## Cu<sub>4</sub>Si (space group #87), S in an interstitial position
r2SCAN meta-GGA results
volume that one added S atom takes up: 25.9 Å³
change of the cell's net moment with one S atom added: 0.00 μB

## Cu<sub>3</sub>SbTe<sub>4</sub> (space group #121), S in an interstitial position
r2SCAN+rVV10 results
volume that one added S atom takes up: 11.9 Å³
change of the cell's net moment with one S atom added: 0.00 μB

## HfMoC<sub>2</sub> (space group #160), S in an interstitial position
r2SCAN meta-GGA results
remark: with one C atom pushed out of its site
volume that one added S atom takes up: 17.2 Å³

## Ni<sub>5</sub>Ge<sub>3</sub> (space group #15), S in an interstitial position
r2SCAN meta-GGA results
volume that one added S atom takes up: 19.1 Å³
change of the cell's net moment with one S atom added: 0.00 μB

## ErNi4In (space group No. 216), S interstitial (S_i)
r2SCAN meta-GGA results
remark: 4f moments left out
volume that one added S atom takes up: 22.7 Å³
change of the cell's net moment with one S atom added: 0.00 μB

## TiPt<sub>6</sub>Ga (space group #123), S in an interstitial position
r2SCAN meta-GGA results
volume that one added S atom takes up: 22.9 Å³
change of the cell's net moment with one S atom added: 0.00 μB

## Pt5Cu3 (space group R-3m), interstitial S
r2SCAN meta-GGA results
volume that one added S atom takes up: 14.8 Å³
change of the cell's net moment with one S atom added: 0.00 μB

## Nb<sub>10</sub>Ge<sub>7</sub> (space group #162), S in an interstitial position
r2SCAN meta-GGA results
volume that one added S atom takes up: 10.0 Å³
change of the cell's net moment with one S atom added: 0.00 μB